First-principles data

Ti2CN in I4_1/amd, vacancy-mediated chromium diffusion, ordered compound, not a random alloy, X_Ti–V_Ti pair (X = migrating atom); PBEsol on r²SCAN geometries (remark: the same calculation in r2SCAN missed its lab check); activation energy of diffusion at a fixed vacancy concentration 4.03 eV
surface reaction Rh(cyclo[CCH2CH2CHCHCH2CH2CH])_ads → Rh_ads + cyclo[CCH2CH2CHCHCH2CH2CH]_ads on Rh(100); harmonic transition-state theory on rev-vdW-DF2 (remark: this method missed its lab check on barriers); 200 °C forward rate constant, log10(k/s⁻¹) 1.6; 300 °C forward rate constant, log10(k/s⁻¹) 3.7; 400 °C forward rate constant, log10(k/s⁻¹) 5.1; log10 kb (s⁻¹ per site, unit coverages) at 300 °C 4.9
Si(100)-2×1 slab with the dangling bond of every dimer atom saturated by one H, reaction Si-H* + InMe2(dmp) → Si-InMe(dmp)* + CH4 (ligand exchange on a hydrogen-ended surface; dmp = 3-dimethylaminopropyl), lateral cell size 1.18 nm²; HSE06-D3(BJ)//r²SCAN+rVV10 (remark: not checked against measurements; includes a rearrangement after desorption); overall Ea (max. rise from any state to a later state, incl. desorption) 1.29 eV
an intermediate of the gas-phase ligand exchange Ru(acac)3 + BH3 → RuH(acac)2 + BH2OC(CH3)(CHC(CH3)(O)), doublet, with both the old and the new bonds; acac: acetylacetonate; ωB97X-D3(BJ); scissile Ru–O bond distance 2.02 Å; MBO of the Ru–O bond that breaks in the reaction 0.49; scissile B–H bond distance 1.30 Å; MBO of the B–H bond that breaks in the reaction 0.56; r(Ru–H) for the bond made in the reaction 1.68 Å; Ru-H Mayer bond order (bond formed by the reaction) 0.43
one Nb atom on free-standing single-layer 1H-MoS2 with a lone substitutional Re on one Mo position; HSE06+rVV10 on r²SCAN+rVV10 geometries (remark: the same calculation in r2SCAN+rVV10 missed its lab check); ΔETS for atom permeation, referenced to the gas-phase atom -2.67 eV; ΔETS for passing through the sheet (ref. adatom on pristine sheet) 0.02 eV
amorphous In-Ga-Zn oxide (In:Ga:Zn = 1:1:4), In atom (bonded to 5 O at 2.06 to 2.27 Å), defect-free, quenched sample 6; r2SCAN (remark: such values missed their lab check, which had only other elements; a learned potential made the glass); ¹¹⁵In NMR quadrupolar coupling parameter C_Q -307 MHz; EFG asymmetry parameter η 0.40
amorphous In-Zn oxide (In:Zn = 5:1), O atom (bonded to 3 In; 2.95 Å from the defect) at interstitial H (charge -1; as H on metal; nearest metals In at 1.9 Å, In at 1.9 Å, In at 2.3 Å, In at 3.0 Å and Zn at 3.6 Å); r2SCAN (remark: not checked against measurements; a learned potential made the glass; usually not the lowest form at this charge; without the cell's charged background, about 0.2 eV higher per unit of positive charge; with the core hole its sign may differ); ΔEB(O 1s, initial state) with respect to the pristine-film O average -0.57 eV; initial-state ΔBE(O 1s) vs. the same atom without the defect -0.08 eV
Mo(110) (clean surface), Hf atom (bonded to 4 O, and to Mo of the surface) of intact adsorbed Hf(OiPr)4, surface concentration Γ = 0.65 nm⁻²; r²SCAN on r²SCAN+rVV10 geometries; ground-state q_Bader(Hf) 2.15 e; Bader charge on core-ionised Hf, counting the hole's positive charge 1.83 e; screening electrons gained by the adsorbate with the core hole (Bader count, which overstates charge transfer) 1.16